crystal  case  functional  remark  initial-state O 1s core-level binding energy shift relative to the O average in the defect-free film [eV]  defect-induced initial-state shift in the O 1s binding energy of the same atom [eV]
amorphous InGaZnO4  O atom (bonded to 1 In, 1 Ga and 1 Zn; 3.96 Å from the defect) at interstitial H (charge +1; as a hydroxyl; nearest metals In at 2.5 Å, Ga at 2.6 Å, Ga at 2.7 Å, Zn at 2.7 Å and In at 3.0 Å)  DFT (r2SCAN)  not checked against measurements; a learned potential made the glass; without the cell's charged background, about 0.2 eV higher per unit of positive charge; with the core hole its sign may differ  -0.32  0.10